Crystal & Space group & Case & Functional & Wavenumber of the lowest-lying optical phonon at the Brillouin zone centre (negative if imaginary) [cm^-1] \\
\hline
SiC & #44 & - & DFT (PBEsol) & 244.7 \\
TaNb5S6 & P-31m & +3% biaxial strain in the (0001) plane & hybrid DFT (HSE06) & 65.37 \\